Computed values

Task: estimate the DFT-LDA result for a B2 CoAl(1 1 0) slab [Pm-3m] (5.9 Å thick film).
Answer: mean density of states in a window of roughly ±0.2 eV centred on EF 0.816 states/eV per atom

Q: What does r²SCAN give for triclinic Sn₆Ge₅Si [P1]?
A: The lattice parameter a is 4.322 angstrom, the b-axis lattice constant is 7.499 angstrom and the lattice constant c is 11.41 angstrom.

Task: estimate the MS2 result for a neutral Li-site vacancy (site 4 of 4) in monoclinic Li₆Cl₅Br [P2/m] (24-site supercell, all Δμ = 0 relative to the elemental phases) (remark: doubtful: it includes the strain energy of another functional's geometry).
Answer: E_f 4.79 eV

Q: What does SevenNet-l3i5 (machine-learned potential) give for N substituting for S in SrCu2S2 [I4/mmm] (1 in 10)?
A: The substitutional energy is 2.57 eV.

Task: estimate the vdW-DF result for a free-standing 2D crystal of tetragonal LaOBiS₂ [P4/nmm] (1L).
Answer: valence band maximum below the vacuum level 5.18 eV

Task: estimate the WC result for monoclinic ScAl₅N₆ [C2/m].
Answer: calculated largest spacing between adjacent energy levels near the Fermi level 2.517 eV and calculated HOMO-LUMO gap 2.517 eV

Q: What does GGA-PBE give for a (0001) film of Zr (about 13 Å thick, with Nb for the outermost Zr)?
A: The mean density of states in a window of roughly ±0.2 eV centred on EF is 1.741 states/eV per atom.

Q: What does GGA-PBE give for tetragonal TaNbN [P4/nmm]?
A: The lattice parameter a is 3.149 angstrom, the lattice constant c is 8.011 angstrom, the volumetric mass density is 12.03 g/cm^3, the mean distance to the closest neighbouring atom is 2.228 angstrom and the shortest interatomic contact is 2.225 angstrom.